We ran ωB97X-D3(BJ) on the gas-phase protolysis transition state [Ta(CH3)3Cl2···CH3C(O)OH]‡ leading to Ta(CH3C(O)O)(CH3)2Cl2 + CH4 (singlet reaction channel) and found that its Ta-C distance (breaking bond) is 2.38 Å, its Ta-C Mayer bond order (breaking bond) is 0.72, its H-O distance (breaking bond) is 1.14 Å, its H-O Mayer bond order (breaking bond) is 0.58, its Ta-O distance (forming bond) is 2.15 Å and its Ta-O Mayer bond order (forming bond) is 0.53. We ran ωB97X-D3(BJ) on the protonolysis reaction Ta(CH3)3Cl2(g) + HCl(g) → Ta(CH3)2Cl3(g) + CH4(g) and found that its Ta-C distance (reacting bond in the first reactant) is 2.14 Å, its Ta-C Mayer bond order (reacting bond in the first reactant) is 1.10, its Hirshfeld charge on the Ta in the first reactant is 0.68 e, its H-Cl distance (reacting bond in the second reactant) is 1.28 Å and its H-Cl Mayer bond order (reacting bond in the second reactant) is 0.99. When the protonolysis reaction Ta(CH3)(NH2)2Cl2(g) + NH3(g) → Ta(NH2)3Cl2(g) + CH4(g) is calculated with ωB97X-D3(BJ), the Ta-C distance (reacting bond in the first reactant) is 2.15 Å, the Ta-C Mayer bond order (reacting bond in the first reactant) is 1.08, the Hirshfeld charge on the Ta in the first reactant is 0.70 e, the H-N distance (reacting bond in the second reactant) is 1.01 Å and the H-N Mayer bond order (reacting bond in the second reactant) is 1.00. When the gas-phase ligand exchange Ta(CH3)2Br3 + Al(CH3)3 → Ta(CH3)3Br2 + Al(CH3)2Br is calculated with ωB97X-D3(BJ), the Ta-C distance (new bond in the first product) is 2.14 Å, the Ta-C Mayer bond order (new bond in the first product) is 1.11, the Hirshfeld charge on the Ta in the first product is 0.65 e, the Al-Br distance (new bond in the second product) is 2.27 Å, the Al-Br Mayer bond order (new bond in the second product) is 1.12 and the Hirshfeld charge on the Al in the second product is 0.55 e. When the gas-phase protolysis TaH3Cp2 + HCl → TaH3CpCl + CpH is calculated with ωB97X-D3(BJ), the Ta-C distance (reacting bond in the first reactant) is 2.38 Å, the Ta-C Mayer bond order (reacting bond in the first reactant) is 2.00, the Hirshfeld charge on the Ta in the first reactant is 0.25 e, the H-Cl distance (reacting bond in the second reactant) is 1.28 Å and the H-Cl Mayer bond order (reacting bond in the second reactant) is 0.99.